Calculated properties

Task: estimate the r²SCAN result for a S interstitial defect in hexagonal TaN (P6̄2m) (a further low-energy defect structure, host N dislodged to an off-lattice position by S taking its site, 5 Ta and 3 N around the S atom, which lies 0.20 Å from the closest ideal N site) (remark: not checked against measurements; the small cell strains the interstitial, raising its energy).
Answer: energy above the r2SCAN ground-state configuration (S coordinated by 5 Ta and 6 N, host N displaced from its lattice position, ZPE not included) 0.01 eV

Task: estimate the RPBE on rescaled r2SCAN geometries result for interstitial P in RhSi (Pnma) (another low site, P takes a site of Si and pushes that atom out, P next to 6 Rh and 1 Si, host Si displaced off the lattice sites, 0.21 Å from the nearest ideal Si site) (remark: not checked against measurements; the lowest interstitial has a host atom off its site, which may take a high barrier to reach).
Answer: energy above the r2SCAN ground-state configuration (P coordinated by 6 Rh and 2 Si, host Si displaced from its lattice position, ZPE not included) 0.11 eV

Task: estimate the RPBE on rescaled r2SCAN geometries result for a B interstitial defect in trigonal Ni₂Al₃ (P3̄m1) (a further low-energy defect structure, host Ni dislodged to an off-lattice position by B taking its site, 8 Al and 3 Ni around the B atom, which lies 0.23 Å from the closest ideal Ni site) (remark: not checked against measurements; the lowest interstitial has a host atom off its site, which may take a high barrier to reach).
Answer: energy above the r2SCAN ground-state configuration (B coordinated by 8 Al and 3 Ni, host Ni displaced from its lattice position, ZPE not included) 0.04 eV

Task: estimate the PBEsol on rescaled r2SCAN geometries result for a C interstitial defect in orthorhombic TiSi₂ (Cmcm) (additional low-energy C_i geometry, neighbors Si ×3 and Ti ×2, nearest perfect-crystal Ti site 1.77 Å away) (remark: not checked against measurements).
Answer: E − E_ref (no ZPE, ref. = most stable site in r2SCAN, with C adjacent to 3 Si + 2 Ti) 0.11 eV